DFT results

Q: What does SevenNet-0 (machine-learned potential) give for TiCo<sub>2</sub>PdSi<sub>4</sub> (Pm) (remark: without LO-TO splitting)?
A: The highest optical phonon frequency at Γ is 433 cm⁻¹.

Q: What does PBEsol give for ordered TiSi<sub>0.5</sub>Ge<sub>0.5</sub> (Pmmm) (+4.5% shear, axes [001] and [100])?
A: The electronic density of states near the Fermi level (within about 0.2 eV) is 0.604 states/eV per atom, the mean magnitude of the group velocity on the Fermi surface is 3.621 10⁵ m/s, the energy relative to the unstrained structure is 6.013 meV atom⁻¹ and the shear component of the stress tensor is 2.875 GPa.

Q: What does r²SCAN give for V5Ga4 (I4/mmm) (+2.25% biaxial strain in the (001) plane, other dimensions held)?
A: The electronic density of states near the Fermi level (within about 0.2 eV) is 0.502 states/eV per atom and the mean in-plane stress (negative in compression) is 6.261 GPa.

Task: estimate the r2SCAN+D3(BJ)-ATM result for C6H6In2F2O4 (P-1) (at 2 GPa) (remark: doubtful).
Answer: m<sub>h</sub>* (harmonic average over directions) 1.276 mₑ